First-principles data

HSE06 predicts that CaGeTe2 in Pm, No. 6 has an energy of formation of -0.9 eV/atom.
r2SCAN gives FeNi6Ge in Fm-3m, No. 225 an energy of formation of -0.2 eV/atom.
r2SCAN+U predicts that 3R-silver iron oxide has an energy of formation of -1.2 eV/atom.
r2SCAN gives LaPdSn in P-62m an energy of formation of -1.0 eV/atom.
r2SCAN gives Nd2PdGe3 in Pmm2, No. 25 an energy of formation of -0.9 eV/atom.
r2SCAN+rVV10 gives PtAu2Sn4 in R-3m, No. 166 an energy of formation of -0.2 eV/atom.
r2SCAN predicts that Pd4Zn9 in I-42m has an energy of formation of -0.4 eV/atom.
HSE06 gives NaLiMgCl4 in Imma an energy of formation of -2.0 eV/atom.
r2SCAN gives CuAlSeS in I212121 an energy of formation of -0.9 eV/atom.
r2SCAN predicts that Ca2Ru2Al in Immm, No. 71 has an energy of formation of -0.2 eV/atom.
PBE0 predicts that SrCu2O2 in I41/amd, No. 141 has an energy of formation of -1.5 eV/atom.
PBEsol predicts that YAuSi in P63mc, No. 186 has an energy of formation of -0.9 eV/atom.
r2SCAN gives Ca2Sc2Pb2O in I4/mmm an energy of formation of -1.5 eV/atom.
r2SCAN+rVV10 gives SrPb2SnTe4 in P4/mmm, No. 123 an energy of formation of -0.8 eV/atom.
r2SCAN predicts that Y2Pt3Ge5 in Cmc21 has an energy of formation of -0.8 eV/atom.
r2SCAN predicts that Sc5GeTe4 in R-3m, No. 166 has an energy of formation of -1.3 eV/atom.
r2SCAN+rVV10 gives tetradymite-type Sb2Te2Se an energy of formation of -0.2 eV/atom.
r2SCAN predicts that BiRuTe in P21/c, No. 14 has an energy of formation of -0.2 eV/atom.
r2SCAN predicts that Ti4ZnN2 in P63/mmc, No. 194 has an energy of formation of -1.3 eV/atom.
HSE06 predicts that Ag2CdSiO4 in I-4 has an energy of formation of -1.3 eV/atom.
r2SCAN+rVV10 gives Sn4As3 in R-3m, No. 166 an energy of formation of -0.1 eV/atom.
HSE06 predicts that CdBe4Te5 in I-4m2 has an energy of formation of -0.5 eV/atom.
r2SCAN+rVV10 gives Bi5Nb3O15 in Pnc2, No. 30 an energy of formation of -2.1 eV/atom.
r2SCAN predicts that CuNpS2 in P21/c, No. 14 has an energy of formation of -1.5 eV/atom.